{"compound": "Ta2N", "space_group": "P-3m1, no. 164", "system": "r²SCAN geometry", "method": "r2SCAN + Boltzmann transport with a constant mean free path", "remark": "this method missed its lab check", "295 K ordinary Hall coeff. (low field, B along a, − for electrons, + for holes) [×10⁻¹⁰ m³/C]": -0.904, "ordinary Hall coefficient R0 in the low-field limit (T = 295 K, H ∥ c, negative for electrons) [×10⁻¹⁰ m³/C]": -1.30, "directionally averaged low-field Hall coefficient R0 at T = 295 K [×10⁻¹⁰ m³/C]": -1.03}
{"compound": "ZnInGaO4", "space_group": "R3m", "system": "N on O's site, ordered model, (3 Ga + 1 Zn)-coordinated O site, neutral, 1 unpaired electron, 1e20 defects/cm³", "method": "PBEsol (partly with r2SCAN force constants) + T-matrix and Boltzmann transport", "remark": "the same calculation in r2SCAN missed its lab check; leaves out scattering by the defect's spin or reorientation; the real, disordered material conducts heat much less well", "300 K lattice thermal conductivity k⊥c [W m⁻¹ K⁻¹]": 24.6, "lattice thermal conductivity along the c axis at 300 K [W m⁻¹ K⁻¹]": 17.9}
{"compound": "bare α-Al2O3(0001)", "system": "reaction NH3 → NH2* + H* (dissociative adsorption), 1.37 nm² cell", "method": "RPBE//r2SCAN+rVV10", "remark": "r2SCAN+rVV10 missed its lab check on barriers", "forward reaction barrier from the adsorbed state [eV]": 0.96, "energy of the transition state above the separated reactants [eV]": -0.37, "Ea,rev [eV]": 0.13}
{"compound": "gaseous Mo(NtBu)(OH)", "system": "name: (tert-butylimido)(hydroxo)molybdenum", "method": "binary-encounter-Bethe (BEB) theory on Hartree-Fock orbitals with an ωB97M-V threshold", "remark": "not checked against measurements; Hartree-Fock's electronic state may differ from DFT's", "peak electron-impact TICS [Å²]": 18.9, "electron energy at the ionization cross section maximum [eV]": 78}
{"compound": "ZrO2 (polar orthorhombic, No. 29) doped with La and Ta on 12.5% and 12.5% of the cation sites respectively", "system": "σ = 0, single SQS configuration, Zr24La4Ta4O64", "method": "LDA", "remark": "not checked against measurements; uncertain, as one strain is very soft", "bulk modulus (Voigt–Reuss–Hill average) [GPa]": 190, "VRH shear modulus [GPa]": 84}
{"compound": "the aqueous conversion of [BiF(OH)(H2O)3]⁺ (distorted square pyramidal, singlet) to [BiF(OH)(H2O)2]⁺ (seesaw, singlet)", "system": "balanced by liquid water", "method": "ωB97M-V/SMD//B3LYP-D4 with no outer waters", "remark": "not checked against measurements", "ΔG° at 25 °C [kJ mol⁻¹]": 1.9}
{"compound": "gas-phase reaction As(NMe2) → As + NMe2", "method": "r2SCAN-D4//PBE0-D3(BJ)", "remark": "not checked against measurements; a ground state's spin is unsure", "DH_298 (bond dissociation enthalpy) [kJ mol⁻¹]": 203.3}
{"compound": "neutral Na atom interacting with a neutral Ta atom in vacuum", "system": "lowest state found, E(AB) − E(A) − E(B)", "method": "scalar-relativistic r2SCAN", "remark": "not checked against measurements", "pair potential V(r) at r = 0.6 Å [eV]": 634.3, "pair potential V(r) at r = 0.7 Å [eV]": 362.1, "pair potential V(r) at r = 0.8 Å [eV]": 219.5}
{"compound": "amorphous hydrogenated silicon carbide (a-SiC:H) containing 42 at.% hydrogen (Si40C44H60 model)", "system": "reaction Si-H + NH3 → Si-NH2 + H2 of one molecule with one Si-H bond, at one 1.5 Å bond picked for a low transition state, with the attacked Si bonded to 1 H and 3 C, and the leaving H to 1 Si, at the transition state", "method": "r2SCAN+rVV10", "remark": "the glass is a bond-switching model; other bonds change too", "Si···H separation of the attacked centre and the leaving atom [Å]": 2.37, "distance between the attacked Si and the N of the molecule [Å]": 1.87, "r(N_mol···H_transferred) [Å]": 1.04, "d(H_leaving–H_transferred) [Å]": 1.66}
{"compound": "Al(CH3CH(CH2)CH3)(iPr-amd) adsorbed on Al-terminated θ-CuAl2(001)", "system": "iPr-amd: N,N'-diisopropylacetamidinate", "method": "rev-vdW-DF2", "remark": "this method missed its lab check", "ΔEf [Al(s), CH4(g), NH3(g), H2(g) reference] [eV]": 6.80}
{"compound": "Ti(N(CH3)2)4 + SiH4 → Ti(N(CH3)2)3(SiH3) + HN(CH3)2 (silylation, gas phase)", "method": "PBE0-D3(BJ)//ωB97X-D3(BJ)", "remark": "not checked against measurements", "enthalpy barrier at 298 K with respect to the free reactants on the singlet potential energy surface [kJ mol⁻¹]": 105.1}
{"compound": "ZnO (wurtzite), Mg content 25% of all cation sites, adjacent basal planes filled in turn by Mg", "system": "monodomain state, Zn36Mg12O48 cell at its equilibrium lattice parameters", "method": "r2SCAN+rVV10", "clamped-ion contribution to the piezoelectric constant e33 [C/m2]": -0.52, "piezoelectric tensor component e33, internal-displacement contribution [C/m2]": 1.94, "clamped-ion elastic modulus C33 [GPa]": 298}
{"compound": "the gas-phase reaction AlH(CH3)2 → Al(CH2)(CH3) + H2", "method": "transition-state theory on ωB97M-V//PBE0-D3(BJ) with Lindemann falloff", "remark": "this method missed its lab check on main-group rates", "log₁₀ of the unimolecular rate constant k_uni (s⁻¹) at 300 °C in 100 Pa of N2": -14.2}
{"compound": "amorphous HfO2 on amorphous SiO2", "system": "Hf atom (bonded to 6 O at 1.92 to 2.28 Å; 2.9 Å from the defect's centre; 0.4 Å into the amorphous HfO2 from the interface) at interstitial H (charge +1; 2.1 Å into the amorphous SiO2 from the interface) in a stack", "method": "r2SCAN ΔSCF on HSE06 geometries", "remark": "atoms' shifts narrowly missed their lab check; one small model of the interface; the frozen core made Hf's shifts 21% too large in test molecules", "EB − ⟨EB⟩ for Hf 4f (average taken inside the amorphous HfO2 without the defect) [eV]": 0.51}
{"compound": "amorphous mixed oxide of indium, gallium and zinc in the atomic proportions 2:1:1", "system": "O atom (bonded to 2 Ga and 1 Zn; 2.90 Å from the defect) at an O vacancy (charge 0; the missing O was bonded to 2 In and 2 Zn; nearest metals Zn at 1.6 Å, Zn at 1.9 Å, In at 2.1 Å, In at 2.5 Å and Ga at 3.4 Å)", "method": "LAK on r2SCAN geometries", "remark": "such values missed their lab check; a learned potential made the glass", "nuclear quadrupole coupling constant C_Q of ¹⁷O [MHz]": 3.85}
{"compound": "clean GaP(110) surface", "system": "reaction Bi (adatom) + P (top layer) → Bi (top layer) + P (adatom) (an adatom's exchange into the top layer), 1.25 nm² simulation cell", "method": "RPBE//r2SCAN+rVV10", "remark": "not checked against measurements; a lower path may exist", "energy barrier [eV]": 1.79, "Ea,rev [eV]": 0.70}
{"compound": "ZrAl3", "space_group": "I4/mmm, no. 139", "system": "(001) surface plane, outer planes as cut: Zr/Al/Al2/Al at depths of 0.0/0.1/2.3/4.4 Å, axes: 4.0 × 4.0 × 17.3 Å", "method": "r2SCAN+rVV10//rev-vdW-DF2", "remark": "not checked against measurements", "surface formation energy (at mid-range chemical potentials) [J/m^2]": 2.50}
{"compound": "4H-SiC", "space_group": "P6_3mc, no. 186", "system": "Ta_C defect, Wyckoff 2a site with 4 Si neighbours, mean distance 1.89 Å, under the most favourable growth conditions, Δμ_Ta = -0.98 eV and Δμ_C = -0.39 eV relative to the elemental phases", "method": "r2SCAN with HSE06 band edges", "remark": "not converged with the cell's size; an unsure finite-size correction; not checked against measurements", "energy of formation for net charge +3 with the electron chemical potential at the VBM [eV]": 5.90}
{"compound": "fourth transition state in the aqueous cleavage of the Ti-O bond of Ti(OH)3-OTi(OH)3 (a cluster model of TiO2) by H2O2 (keeping its O-O bond)", "system": "3 further explicit waters, etchant at 1 mol/L, a path on which the metal first binds the new group; at this point: H transfer", "method": "B3LYP-D4/C-PCM", "distance between the central Ti and the leaving O [Å]": 1.994, "magnitude of the imaginary vibrational frequency [cm⁻¹]": 672}
{"compound": "amorphous SiO2 with 4.1 OH/nm²", "system": "reaction C11H19O2* + H2O → Hthd + OH* at a full inhibitor layer of 2,2,6,6-tetramethyl-3,5-heptanedione (enol) (bound by Hthd + OH* → C11H19O2* + H2O; 1.4 per nm²), 1.45 nm² periodic slab model", "method": "HSE06-D3(BJ)//r2SCAN+rVV10", "remark": "r2SCAN+rVV10 missed its lab check on layers' densities and losses; one patch of a glass that a learned potential made; the reference surface relaxed to a lower form; the slab has a lower form", "transition-state energy relative to the adsorbed state [eV]": 1.24, "saddle-point energy relative to the isolated reactants [eV]": 0.88, "ΔE_rxn (separated reactants → adsorbed products) [eV]": -0.22, "energy of the separated products relative to the separated reactants [eV]": 0.48, "gaseous product desorption energy [eV]": 0.69}
{"compound": "C at the asymmetric 35.4° grain boundary (1 -4 1)/(-11 -4 5) (Σ27) in fcc Cu", "system": "lowest arrangement found, 4.92 solute atoms per nm²", "method": "r2SCAN + Landauer transport", "remark": "this method missed its lab check on pure metals' clean boundaries; a lower structure may exist", "change in specific resistance relative to the clean grain boundary [fΩ m²]": 0.439, "area-normalized resistance [fΩ m²]": 0.606, "mean electron reflection probability [%]": 40.7, "Landauer conductance per unit area [×10¹⁵ S/m²]": 0.6710}
{"compound": "elementary step CHOH* → COH* + H* on the Ru/Si-terminated (110) surface of RuSi in the CsCl structure type", "method": "harmonic transition-state theory on RPBE//rev-vdW-DF2", "decadic logarithm of the forward rate coefficient in s⁻¹ at 200 °C": 4.5, "decadic logarithm of the forward rate coefficient in s⁻¹ at 300 °C": 5.9, "decadic logarithm of the forward rate coefficient in s⁻¹ at 400 °C": 6.9, "log10 kb (s⁻¹ per site, unit coverages) at 300 °C": 8.3}
{"compound": "amorphous Ga-Zn-O with Ga:Zn = 2:1", "system": "O atom (bonded to 3 Ga; 2.84 Å from the defect) at an O vacancy holding two H (charge +2; as one H on metal and a hydroxyl; the missing O was bonded to 3 Ga; nearest metals Ga at 1.6 Å, Ga at 2.0 Å, Ga at 2.7 Å, Ga at 3.4 Å and Ga at 3.4 Å)", "method": "HSE06 on r2SCAN geometries", "remark": "such values missed their lab check; a learned potential made the glass; includes a lasting rearrangement of the glass; the sign means little, as η is near 1", "nuclear quadrupole coupling constant C_Q of ¹⁷O [MHz]": 4.86}
{"compound": "neutral Cr atom interacting with a neutral Mn atom in vacuum", "system": "lowest state found, V(r)/(Z_1Z_2e²/4πε_0r)", "method": "scalar-relativistic r2SCAN", "remark": "not checked against measurements", "V(r)/[Z₁Z₂e²/(4πε₀r)] at a separation of 0.5 Å": 0.0615, "V(r)/[Z₁Z₂e²/(4πε₀r)] at a separation of 0.6 Å": 0.0368, "V(r)/[Z₁Z₂e²/(4πε₀r)] at a separation of 0.7 Å": 0.0225, "V(r)/[Z₁Z₂e²/(4πε₀r)] at a separation of 0.8 Å": 0.0142, "V(r)/[Z₁Z₂e²/(4πε₀r)] at a separation of 0.9 Å": 0.00911, "V(r)/[Z₁Z₂e²/(4πε₀r)] at a separation of 1 Å": 0.00576}